Computed values

Crystal; Symmetry; Case; Theory; Result
Rh2CaB2; Fddd; neutral missing calcium atom (v_{Ca}), 30-atom cell; r2SCAN meta-GGA; "average nearest-neighbor outward relaxation at the defect site 0.007 Å; maximum displacement of a host atom from its unrelaxed position 0.073 Å"
Ti7C2N5; R-3m; oxygen atom occupying a nitrogen lattice site (O_{N}) (site 2 of 3), 6.67% O; r2SCAN meta-GGA; density of states within about 0.4 eV of the Fermi energy 0.339 states/eV per atom
Al8C3N4; R-3m; beryllium atom occupying an aluminum lattice site (Be_{Al}) (next to 3 C), 1 in 24; r²SCAN+SOC; density of states within about 0.4 eV of the Fermi energy 0.108 states/eV per atom
CaRhP; P213; (001) surface, 12.3 Å film; DFT (PBEsol); E_vac − EF 3.86 eV